crystal, space group, system, functional, remark, result
Sn4SSe2Te, P2/m, -, SevenNet-0 (machine-learned potential), -, incompressibility 39 GPa
Ag2CuIn, "P4/mmm, #123", -, WC, -, density of states within about 0.2 eV of the Fermi energy 0.293 states/eV per atom; average vF 11.49 10⁵ m/s
In2BNP2, "Cm, #8", -0.75% strain applied along the [001] axis, PBEsol, -, density of states within about 0.2 eV of the Fermi energy 0.059 states/eV per atom; strain-induced change in total energy 0.307 meV per atom; uniaxial normal stress (compression negative) -0.827 GPa
SnGe2SiO8, "C2/m, #12", -, r²SCAN, -, formation energy per atom -2.04 eV atom⁻¹
FeMg2, "Cmcm, #63", -, rMS-RPBEl, -, computed Eg 0.00 eV
NaLaVO4, "P4/nmm, #129", "-2.25% strain along [001], no Poisson relaxation", r²SCAN, not the ground state; without LO-TO splitting, highest Γ-point phonon frequency 981 cm-1
Ru6Ge2Si, "P-6, #174", using the Pd6Ge2Si cell parameters, PBEsol, -, density of states within about 0.2 eV of the Fermi energy 1.503 states/eV per atom
TaNbP2, "Pmm2, #25", (010) in-plane biaxial strain of -0.75%, r²SCAN, -, density of states within about 0.2 eV of the Fermi energy 0.095 states/eV per atom; strain-induced change in total energy 1.933 meV per atom; average in-plane stress (tensile positive) -2.600 GPa
GaAlAs2, "Cm, #8", -, GW (G0W0 from PBEsol), -, computed Eg 1.70 eV
Ca2BiBr, "R-3m, #166", -, SOGGA11, -, cell volume per atom 37.4 Å³/atom
Hf4PbSiAs6, "I-42m, #121", -, rev-vdW-DF2, -, density of states within about 0.4 eV of the Fermi energy 0.398 states/eV per atom
CsMgRhCl6, "P312, #149", -, N12-SX, -, computed Eg 3.74 eV